{"formula": "Σ17(334)[1-10] symmetric tilt grain boundary of fcc copper", "xc": "RPBE", "remark": "not checked against measurements; a lower structure may exist; may depend on the cell's size", "W_sep (work of separation) [J m⁻²]": 1.98}
{"formula": "aqueous conversion of [Hf(NO2)(OH)3(H2O)2] (distorted octahedral, singlet, ligand bound by 1 O) to [Hf(NO2)(OH)3(H2O)3] (pentagonal bipyramidal, singlet, ligand bound by 1 N)", "case": "balanced by liquid water; ligand, in any protonation state: nitrite", "xc": "ωB97M-V/SMD//B3LYP-D4 with no outer waters", "remark": "not checked against measurements", "standard ΔG at 25 °C [kJ mol⁻¹]": 36.7}
{"formula": "amorphous Si3N4 film surface with NH2 and NH site densities of 4.3 and 4.3 nm⁻², respectively", "case": "p-toluidine adsorbed, 1.16 nm² cell", "xc": "r2SCAN+rVV10", "remark": "one patch of a glass that a learned potential made; the slab has a lower form", "nearest-neighbour distance from the molecule's H to surface N [Å]": 2.07, "nearest-neighbour distance from the molecule's N to surface H [Å]": 2.17, "net Bader charge on the adsorbed molecule [e]": -0.02}
{"formula": "amorphous HfO2 surface with an OH density of 6.7 nm⁻²", "case": "full inhibitor layer of hexamethyldisilazane (bound by SiMe3(NHSiMe3) + H* → SiC3H9* + SiC3H11N), 1.19 nm² cell, 2.5 molecules per nm²", "xc": "r2SCAN+rVV10", "remark": "one patch of a glass that a learned potential made; this layer may not form", "widest opening diameter with the most weakly bound molecule removed [Å]": 5.0, "fraction of surface area covered by the molecules' vdW spheres": 0.76, "maximum pinhole diameter [Å]": 3.6, "mean thickness of the molecular layer, from the surface to each molecule's top atom [Å]": 3.5}
{"formula": "amorphous indium gallium oxide (In:Ga = 2:1 in atomic ratio) with interstitial fluorine", "case": "at a site where it rests at charge -1 as a fluoride ion, with F bonded to Ga at 2.19 Å, In at 2.25 Å, In at 2.32 Å, Fermi level at the conduction band minimum, against ½F2", "xc": "HSE06 (relaxed in HSE06)", "remark": "a learned potential made the glass; not checked against measurements; one site in one model", "E_form, charge state -1 [eV]": -2.73}
{"formula": "regular Ga-O bond near the a-Al2O3/a-InGa3Zn2O8 interface", "case": "0.9 Å into the amorphous InGa3Zn2O8 from interface 2, total charge 0, reaction: Ga-O + H2 → Ga-H + H-O", "xc": "HISS", "remark": "one path at one site in one model; not checked against measurements", "forward activation energy [eV]": 1.05, "reverse reaction barrier [eV]": 0.44, "reaction energy, ΔE [eV]": 0.61}
{"formula": "monoclinic ZrO2(-111), hydroxylated (4.5 bridging OH per nm²)", "case": "reaction Ru(tmm)(CO)3 → Ru(tmm)(CO)2* + CO (Ru(tmm)(CO)3 = tricarbonyl(trimethylenemethane)ruthenium) at a full inhibitor layer of 3-hexyne (bound by hexyne + H* → C6H11*; 3.0 per nm²), 1.33 nm² cell, gas at 10 Pa", "xc": "transition-state theory on rev-vdW-DF2//r2SCAN+rVV10", "remark": "not checked against measurements; from a constrained structure, not a true saddle; with estimated vibrations", "Arrhenius activation energy at 250 °C, relative to the adsorbed state [eV]": 4.37, "decadic logarithm of the rate coefficient in s⁻¹ for reaction out of the adsorbed state at 250 °C": -29.2, "log10 of the reactive sticking coefficient at 250 °C": -44.3}
{"formula": "the gas-phase dissociative electron attachment e⁻ + GeH3Ph → GeH2Ph + H⁻", "xc": "B2GP-PLYP-D3(BJ)//ωB97X-D3(BJ)", "remark": "not checked against measurements", "0 K thermochemical threshold energy [eV]": 2.96}
{"formula": "clean alpha-Al2O3 (0001)", "case": "band of the C-H stretch of CH3 bonded to N (the 2nd highest in wavenumber of 3 such; 2 modes per cell) at the reacting site after the step SiMe3(NMe2) → SiMe3* + NMe2*, 1.4 nm² cell", "xc": "r2SCAN+rVV10", "remark": "the product may have lower forms", "average bond length for the stretching mode [Å]": 1.104, "Cartesian interatomic force constant along the bond [eV/Å²]": 26.5}
{"formula": "amorphous TiO2 surface with an OH density of 4.1 nm⁻²", "case": "reaction [C5H7O2]* + MoCl5 → Cl* + [C5H7O2]MoCl4* at a full inhibitor layer of acetylacetone (enol) (bound by Hacac + OH* → C5H7O2* + H2O; 2.0 per nm²), 1.46 nm² cell", "xc": "optB88-vdW//r2SCAN+rVV10", "remark": "not checked against measurements; in the adsorbed product the ligand only bridges to the surface; one patch of a glass that a learned potential made", "reaction energy to the adsorbed products, relative to the separated reactants [eV]": -1.17}
{"formula": "N vacancy with added O near the interface of Al2O3 on GaN(0001)", "case": "1.5 Å into the GaN from interface 1, the Ga face, (0001), of GaN against Al2O3", "xc": "hybrid DFT (HSE06)", "remark": "one site in one model", "total spin moment in charge state +1 [μ_B]": 0.00, "closest-neighbor bond length of the O atom, to Ga, charge state +1 [Å]": 1.982, "IAO-based partial atomic charge on O at total charge +1 [e]": -0.70}
{"formula": "the reaction C2H6* → C2H5* + H* on Si-terminated NiSi2(111)", "xc": "harmonic transition-state theory on optB88-vdW//rev-vdW-DF2", "remark": "the same calculation in rev-vdW-DF2 missed its lab check on barriers", "log10 k_fwd (s⁻¹) at 200 °C": -4.6, "log10 k_fwd (s⁻¹) at 300 °C": -1.8, "log10 k_fwd (s⁻¹) at 400 °C": 0.1, "log₁₀(k_−1/s⁻¹), reverse step, per site with θ = 1 for each reacting adsorbate, T = 300 °C": -4.3, "common logarithm of the reaction probability per molecule striking the surface from the gas at 300 °C": -13.6}
{"formula": "SiBrCl(ads) → SiBr(ads) + Cl(ads) on HfSi(210) (Si termination, b < c < a setting)", "xc": "harmonic transition-state theory on r2SCAN+rVV10//rev-vdW-DF2", "remark": "the same calculation in rev-vdW-DF2 missed its lab check on barriers", "log10 k_fwd (s⁻¹) at 200 °C": 11.0, "log10 k_fwd (s⁻¹) at 300 °C": 11.3, "log10 k_fwd (s⁻¹) at 400 °C": 11.5, "log₁₀(k_−1/s⁻¹), reverse step, per site with θ = 1 for each reacting adsorbate, T = 300 °C": 8.6}
{"formula": "wurtzite AlN with Zn on 33.3% of the cation sites and Ta on 16.7% of the cation sites", "case": "stress-free, one quasi-random Al24Zn16Ta8N48 cell, lowest unconstrained path found for polarization reversal in 48 formula units", "xc": "HSE06 on r2SCAN+rVV10 geometries", "theoretical band gap (at the transition state) [eV]": 2.46}
{"formula": "TiN (titanium mononitride)", "sg": "No. 225", "case": "surface step with line direction [010] on the (100) plane, unreconstructed, one layer high, from the vicinal (501) surface with terraces 10.5 Å wide", "xc": "r2SCAN+rVV10 on rescaled PBEsol geometries", "remark": "rough, as it depends on the slab's thickness; such dipoles came out smaller than the few measured ones", "step dipole per period along the edge (positive values lower the work function) [D]": -0.008}
{"formula": "adsorbed CH3CH on Co/Si-terminated CoSi(100)", "xc": "rev-vdW-DF2", "net adsorbate charge (Bader partitioning of the electron density) [e]": -0.79, "ΔΦ (after minus before adsorption) at one adsorbate per 1.17 nm² [eV]": -0.39, "highest harmonic wavenumber of the adsorbate [cm⁻¹]": 3024}
{"formula": "gas-phase DI process e⁻ + Bi(SiH3)3 → 2e⁻ + Bi(SiH3)2⁺ + SiH3", "xc": "PBE0-D3(BJ)//ωB97X-D3(BJ)", "remark": "not checked against measurements", "0 K thermochemical threshold energy [eV]": 9.79}
{"formula": "gas-phase dissociative electron attachment e⁻ + AlMe3(NHMe2) → AlMe3⁻ + HNMe2", "xc": "r2SCAN-D4//ωB97X-D3(BJ)", "remark": "not checked against measurements", "0 K thermochemical threshold energy [eV]": 1.13}
{"formula": "the reaction SiHF2* → SiHF* + F* on Si-terminated C49-TiSi2(021) (axes a < c < b)", "xc": "rev-vdW-DF2", "r(Si···F) of the scissile bond in the transition structure [Å]": 1.89, "TS imaginary mode frequency with a frozen slab (absolute value) [cm⁻¹]": 66, "transition-state net Bader charge of the adsorbate [e]": -0.63, "ΔE_ZPE‡ for the forward reaction [eV]": -0.04}
{"formula": "the transition state of the gas-phase ligand exchange CrO2Cl2 + BH3 → CrH(O)2Cl + BH2Cl", "case": "singlet path, step 1 of 2", "xc": "ωB97X-D3(BJ)", "separation of the boron and chlorine atoms between which the reaction forms a bond [Å]": 2.19, "Mayer bond order for the boron–chlorine bond established in the course of the reaction": 0.41}
{"formula": "amorphous HfOF2 model", "case": "reaction Hf* + 4 F* + 4 SiCl4(g) → Hf vacancy + HfCl4(g) + 4 SiFCl3(g) at a top Hf atom (originally bonded to 6 F), 1.39 nm² cell", "xc": "r2SCAN+rVV10", "remark": "this method missed its lab check on which materials etch; one site of one small amorphous model", "net reaction energy per atom removed [eV]": 1.54}
{"formula": "amorphous In-Ga-Zn-O (In:Ga:Zn = 5:1:3)", "case": "O atom (bonded to 3 In and 1 Zn; to 2 In and 1 Zn without the defect; 3.92 Å from the defect) at interstitial H (charge -1; as a hydroxyl; nearest metals Zn at 2.4 Å, In at 2.6 Å, In at 2.7 Å, In at 2.7 Å and In at 2.8 Å)", "xc": "LAK on r2SCAN geometries", "remark": "such values missed their lab check; a learned potential made the glass; it may ionize in a larger cell; metals trap two of the electrons, and in HSE06 such forms are almost never as stable as charge +1; the sign means little, as η is near 1", "¹⁷O quadrupolar coupling constant C_Q [MHz]": 1.81}
{"formula": "β-Ga2O3", "sg": "C2/m", "case": "Mo on Ga's site, in its lowest form at each charge", "xc": "DFT (r2SCAN)", "remark": "the supercell may bias an open shell's anisotropy; not checked against measurements", "min eig(P_ij), elastic dipole tensor, q = +1, E_F − E_VBM = 0 (positive for expansion) [eV]": 4.2, "intermediate principal double-force moment of the defect (elastic dipole, positive = expansive), charge +1, Fermi level at the top of the valence band [eV]": 5.3, "P_max(q = +1, E_F = E_VBM), largest eigenvalue of the elastic dipole tensor (positive = expansion) [eV]": 8.0}
{"formula": "gas-phase reaction V(nPr)4 → V(nPr)3 + nPr", "xc": "ωB97M(2)//PBE0-D3(BJ)", "bond dissociation energy at 298 K (as an enthalpy) [kJ mol⁻¹]": 202.0}